formula, symmetry, case, functional, remark, top optical phonon [cm⁻¹]
CoTa4Si, "I422, tetragonal", "uniaxial [110] strain of +1.6%, laterally clamped", PET-OMat-S (machine-learned potential), without LO-TO splitting, 400
ZnPt3, "I4/mmm, tetragonal", -, optB88-vdW, without LO-TO splitting, 195
BiSn2SbTe5, "R3m, rhombohedral", -, LDA, without LO-TO splitting, 161
Sn2TiS2Se4, P-3m1, "+3% biaxial strain in the (0001) plane, other dimensions held", rVV10, without LO-TO splitting, 246